{"formula": "Zn₃CoTe₄O₁₂", "sg": "#2", "xc": "DFT-PBEsol", "bulk modulus [GPa]": 108}
{"formula": "Zr₄TaN₄", "sg": "#87", "xc": "rev-vdW-DF2", "N(E) within ~0.2 eV of E_F [states/eV per atom]": 0.320}
{"formula": "AlBAs2", "sg": "R3m", "case": "(11-20) surface, 9.2 Å film", "xc": "optB88-vdW", "ionisation energy [eV]": 5.2}
{"formula": "Ti₆Sn₂O (0001)", "sg": "#164", "case": "t_film = 4.7 Å", "xc": "DFT-HSE06", "remark": "doubtful: it includes the strain energy of another functional's geometry", "γ_surf [J m-2]": 1.9}
{"formula": "KNbO3", "sg": "Amm2", "case": "Cs substituting for K, 1 in 6", "xc": "DFT-r2SCAN", "substitutional energy [eV]": 1.4}
{"formula": "fluorite-type cobalt disilicide", "sg": "#225", "case": "Mg(Si) center, 1-in-16 replacement", "xc": "DFT-HSE06", "substitutional energy [eV]": 1.6}
{"formula": "Sc2ZrO", "sg": "Cmmm", "xc": "DFT-r2SCAN", "unit-cell edge length a [angstrom]": 4.844, "b lattice parameter [angstrom]": 9.113, "c [angstrom]": 3.189}
{"formula": "AuAg3", "sg": "Cmcm", "case": "(001) surface, 9.4 Å film", "xc": "TM", "remark": "doubtful: the k-mesh, or the interpolation on it, may be too coarse", "vacuum work function [eV]": 4.5}
{"formula": "LaYPS", "sg": "#160", "case": "neutral V(Y) center, 52-atom cell, chemical potentials of the pure elements", "xc": "OFR2", "remark": "doubtful: it includes the strain energy of another functional's geometry", "E_form [eV]": 3.8}
{"formula": "In₆Ga₂Te₆SeS", "sg": "#1", "xc": "PET-MAD-S 1.6 (machine-learned potential)", "polycrystalline transverse sound velocity [km/s]": 1.631, "Debye temperature (elastic) [K]": 179.5}
{"formula": "Co₄ZrNbGe₄", "sg": "#65", "xc": "DFT-HSE06", "computed bandgap [eV]": 0.0}
{"formula": "Ba₂LaO₃", "case": "slab model of the (001) surface, ~12 Å thick, indexed on the ordered crystal's axes, outermost Ba replaced by Sr", "xc": "MS-B86bl", "N(E) within ~0.2 eV of E_F [states/eV per atom]": 0.348}
{"formula": "KRbAg2O4", "sg": "Amm2", "xc": "optPBE-vdW", "m_e* [m_0]": 1.27}
{"formula": "IrRh", "sg": "Pmmn", "case": "(010) surface, 11.4 Å film", "xc": "DFT-PBEsol", "γ_surf [J m-2]": 3.1}
{"formula": "t-selenium", "experiment": "band gap 1.74 eV (hexagonal, 300 K, direct)", "xc": "DFT-HSE06", "computed widest DOS gap near the Fermi level E_F [eV]": 1.573, "computed energy gap between occupied and unoccupied states [eV]": 1.573}
{"formula": "CoPdHf₃Si₄", "sg": "#8", "xc": "DFT-PBEsol", "ΔE_f [eV per atom]": -0.8}
{"formula": "Ti3Ru8Al5", "sg": "I4mm", "case": "neutral Ru vacancy (site 4 of 4), 32-atom cell, from the pure elements", "xc": "DFT-HSE06", "remark": "doubtful: it includes the strain energy of another functional's geometry", "E_form [eV]": 2.2}
{"formula": "VAlO₃ (100)", "sg": "#11", "case": "t_film = 9.8 Å", "xc": "DFT-HSE06", "remark": "not the ground state", "net magnetic moment μ [μ_B/atom]": 0.4}
{"formula": "NbNiB2", "sg": "Pnma", "case": "(001) surface, 4.1 Å film", "xc": "r2SCAN+rVV10", "γ_surf [J m-2]": 3.3}
{"formula": "BaSr₂Ti₃O₉", "sg": "#164", "case": "neutral V(Ti) center (site 1 of 2), 30-atom cell, chemical potentials of the pure elements", "xc": "DFT-PBEsol", "E_form [eV]": 15.3}
{"formula": "LaScAl₂", "sg": "#123", "xc": "AM05", "N(E) within ~0.4 eV of E_F [states/eV per atom]": 0.593}
{"formula": "ZrNi₂Si₂", "sg": "#139", "case": "Ta(Zr) center, 1-in-5 replacement", "xc": "DFT-HSE06", "N(E) within ~0.4 eV of E_F [states/eV per atom]": 0.388}
{"formula": "InPd₄Sb₃", "sg": "#44", "xc": "DFT-PBEsol", "mean atomic volume [Å³/atom]": 20}
{"formula": "Mg₃Cu₈In", "sg": "#8", "case": "Li(Cu) center (site 1 of 4), 1-in-24 replacement", "xc": "DFT-r2SCAN", "substitutional energy [eV]": 0.0}